DFT results

1. surface reaction Rh(CH2CHCH2)3_ads → Rh(CH2CHCH2)2(CH2CHCH)_ads + H_ads on Rh(211) with 2.2 × 10¹⁴ cm⁻² of preadsorbed CH2CHCH2, supercell area of 1.78 nm²: RPBE//rev-vdW-DF2 energy of the transition state relative to the gas-phase reactant 1.95 eV, energy of the transition state less that on the clean surface, both relative to the gas 3.00 eV